hexagonal Co in P63/mmc, no. 194, Mn_Co at the prismatic ⟨a⟩ edge dislocation, 1/3⟨11-20⟩(1-100) slip system, line direction ξ = [0001], 1 defect per 8.2 Å of line length by RPBE (remark: the guest's moment changes sign between sites or methods) -> Hirshfeld magnetic moment of Mn in the bulk 2.98 μ_B